First-principles data

Formula	Space group	Method	Enthalpy of formation [eV per atom]
BeAg2TiS4	I-42m	PET-OMAD-S (machine-learned potential)	-0.71
L11 CuPt	R-3m	HSE06	-0.23